Calculated properties

At the LC-ωPBE-D3(BJ)/SMD//B3LYP-D4 level, the aqueous cleavage of the Si-O bond of Si(OH)3-OAs(OH)2 (a cluster model of arsenic-doped oxide) by HF with HCl (3 additional explicit water molecules, 1 M preassociated etchant, associative pathway) (remark: this method missed its lab check; in ωB97M-V/SMD it lies below a neighboring minimum, so is no barrier from that side) shows a relative free energy of the second transition structure (H transfer) at 25 °C, with the sum of the isolated reactants set to zero of 31.1 kJ/mol and a G(TS3, H transfer) − G(isolated reactants) at 25 °C of 33.3 kJ/mol.
According to LC-ωPBE-D3(BJ)/SMD//B3LYP-D4, In–P bond cleavage in InCl2(H2O)-PH2 (a cluster model of InP) by OH⁻ in aqueous solution (hydrolysis in 1 M etchant with 3 extra explicit solvent waters) (remark: this method missed its lab check; in ωB97M-V/SMD it lies below a neighboring minimum, so is no barrier from that side; includes the metal's uptake of water; the metal may hold too few waters) has a ΔG of TS2 vs. separated reactants (In–P cleavage, 25 °C) of -9.0 kJ/mol.
According to ωB97M-V/SMD//B3LYP-D4, Si(CH3)(NH2)2-NHSiH3 + NH4⁺/F⁻ (aqueous Si–N cleavage, SiCN cluster model) (3 additional explicit water molecules, 1 M preassociated etchant, associative pathway) (remark: this method missed its lab check; in ωB97M-V/SMD it lies below a neighboring minimum, so is no barrier from that side) has a Gibbs energy ΔG at 25 °C of transition state 2 (2 hydrogen transfers) referenced to infinitely separated reactants of 51.9 kJ/mol.
According to ωB97M-V/C-PCM//B3LYP-D4, Si nitride Si-N bond cleavage by HF2⁻ (SiF3-NHSiF3 cluster, aqueous phase) (associative attack at 1 molar etchant, with 3 more water molecules included explicitly) (remark: this method missed its lab check; in ωB97M-V/SMD it lies below a neighboring minimum, so is no barrier from that side) has a Gibbs energy ΔG at 25 °C of transition state 2 (2 hydrogen transfers) referenced to infinitely separated reactants of -20.9 kJ/mol.
At the r2SCAN-D4/SMD//B3LYP-D4 level, H3PO4-assisted hydrolysis of the Si–N bond in the silicon nitride cluster model Si(NHSiH3)(NH2)2-NH2 in aqueous solution (associative attack at 1 molar etchant, with 3 more water molecules included explicitly) (remark: this method missed its lab check) shows a Gibbs energy ΔG at 25 °C of transition state 2 (2 hydrogen transfers) referenced to infinitely separated reactants of -30.6 kJ/mol and a Gibbs free energy of the third intermediate (adduct) relative to the separated reactants at 25 °C of -71.4 kJ/mol.
At the r2SCAN-D4/SMD//B3LYP-D4 level, the aqueous cleavage of the Si-Si bond of SiH(OH)-SiH2 in the ring SiH(OH)(SiH2)5 (a cluster model of amorphous silicon) by F⁻ (associative attack at 1 molar etchant, with 3 more water molecules included explicitly) (remark: this method missed its lab check; no saddle was found, so a constrained structure stands in for it) shows a G_rel of the second TS (Si–Si bond rupture, 25 °C, zero at the isolated reactants) of 45.0 kJ/mol.
At the LC-ωPBE-D3(BJ)/SMD//B3LYP-D4 level, Si–N bond cleavage in SiF3-NHCH3 (a cluster model of SiCN) by OH⁻ in aqueous solution (associative attack at 1 molar etchant, with 3 more water molecules included explicitly) (remark: this method missed its lab check; in ωB97M-V/SMD it lies below a neighboring minimum, so is no barrier from that side) shows a Gibbs energy ΔG at 25 °C of transition state 2 (2 hydrogen transfers) referenced to infinitely separated reactants of 12.0 kJ/mol.
At the LC-ωPBE-D3(BJ)/SMD//B3LYP-D4 level, the reaction of H2O2 with YF2(H2O)–OY(OH)2(H2O) (model compound for Y2O3) in water that cleaves the Y–O linkage but not the reagent's O–O bond (3 additional explicit H₂O, etchant at 1 mol L⁻¹, path starting with binding of the new group at the metal center) (remark: this method missed its lab check; in ωB97M-V/SMD it lies below a neighboring minimum, so is no barrier from that side; includes the metal's uptake of water; the metal may hold too few waters; forms with a further bridge, which can be much lower, were left out) shows a relative free energy of the second transition structure (H transfer) at 25 °C, with the sum of the isolated reactants set to zero of -76.1 kJ/mol and a G(TS3, H transfer) − G(isolated reactants) at 25 °C of -85.7 kJ/mol.
According to LC-ωPBE-D3(BJ)/SMD//B3LYP-D4, the aqueous cleavage of the Si-O bond of Si(OH)3-OC(O)CH3 (a cluster model of deposited SiO2) by HF with H3O⁺ (3 further explicit waters, etchant at 1 mol/L, its parts already together, associative path) (remark: this method missed its lab check; in ωB97M-V/SMD it lies below a neighboring minimum, so is no barrier from that side) has a ΔG of TS2 vs. separated reactants (Si–O cleavage, 25 °C) of 12.1 kJ/mol.
At the PBE0-D3(BJ)/SMD//B3LYP-D4 level, scission of the Ge–O linkage in Ge(GeH3)2(OH)–OGeH3 (cluster representing the native oxide on Ge) by HCl in water (3 additional explicit water molecules, 1 M preassociated etchant, associative pathway) (remark: this method missed its lab check; in ωB97M-V/SMD it lies below a neighboring minimum, so is no barrier from that side) shows a ΔG of TS2 vs. separated reactants (Ge–O cleavage, 25 °C) of 9.7 kJ/mol.
According to r2SCAN-D4/SMD//B3LYP-D4, Si-O bond cleavage in the Si(OH)3-OC(O)CH3 cluster model of deposited SiO2 by H3PO4 in aqueous solution (associative attack at 1 molar etchant, with 3 more water molecules included explicitly) (remark: this method missed its lab check; in ωB97M-V/SMD it lies below a neighboring minimum, so is no barrier from that side) has a Gibbs free energy of TS2 (Si–O bond cleavage with 2 H transfers) relative to the separated reactants at 25 °C of 9.1 kJ/mol.
At the LC-ωPBE-D3(BJ)/SMD//B3LYP-D4 level, the aqueous cleavage of the Zn-O bond of Zn(OH)(H2O)2-OSn(OH)3 (a cluster model of an oxide of In, Ga, Zn or Sn, such as IGZO or ITO) by H2O2 (keeping its O-O bond) (3 additional explicit H₂O, etchant at 1 mol L⁻¹, path starting with binding of the new group at the metal center) (remark: this method missed its lab check; in ωB97M-V/SMD it lies below a neighboring minimum, so is no barrier from that side; includes the metal's uptake of water; the metal may hold too few waters; forms with a further bridge, which can be much lower, were left out) shows a relative free energy of the second transition structure (H transfer) at 25 °C, with the sum of the isolated reactants set to zero of -87.0 kJ/mol.
At the LC-ωPBE-D3(BJ)/SMD//B3LYP-D4 level, the cleavage of the Ge-H bond of GeH2(SiH3)-H (a cluster model of SiGe) by OH⁻ with N(CH3)4⁺ in aqueous solution (adduct-free direct pathway, 1 M etchant as a preformed complex, 3 added explicit waters) (remark: this method missed its lab check; in ωB97M-V/SMD it lies below a neighboring minimum, so is no barrier from that side) shows a relative free energy of the second transition structure (H transfer) at 25 °C, with the sum of the isolated reactants set to zero of 107.6 kJ/mol.
At the DLPNO-CCSD(T)/CBS//B3LYP-D4 plus ωB97M-V/SMD solvation level, the aqueous cleavage of the Si-O bond of Si(OH)F2-OH by HF (3 further explicit waters, etchant at 1 mol/L, associative path) (remark: this method missed its lab check; in ωB97M-V/SMD it lies below a neighboring minimum, so is no barrier from that side) shows a relative free energy of the second transition structure (H transfer) at 25 °C, with the sum of the isolated reactants set to zero of 15.7 kJ/mol.
At the LC-ωPBE-D3(BJ)/SMD//B3LYP-D4 level, Si-Si bond cleavage in SiH2(SiH3)-SiH3 (a cluster model of silicon) by HF2⁻ in aqueous solution (associative attack at 1 molar etchant, with 2 more water molecules included explicitly) (remark: this method missed its lab check; in ωB97M-V/SMD it lies below a neighboring minimum, so is no barrier from that side) shows a G_rel of the second TS (Si–Si bond rupture, 25 °C, zero at the isolated reactants) of 108.4 kJ/mol.